monoclinic HfO2 (P21/c), vanadium (V, which isn't a vacancy) on Hf's site, charge +2, spin 1/2, about C1 symmetry, nucleus: Hf with 7 O at 2.02 to 2.25 Å, 2.2 Å from the atom with the most spin by r2SCAN on HSE06 geometries (remark: hardly checked against measurements for such a metal; a lower, rearranged state exists; the isotropic part lacks core polarization) => isotropic ¹⁷⁷Hf hyperfine coupling a -13.1 MHz, axial ¹⁷⁷Hf hyperfine coupling b (A∥ = a + 2b) -0.70 MHz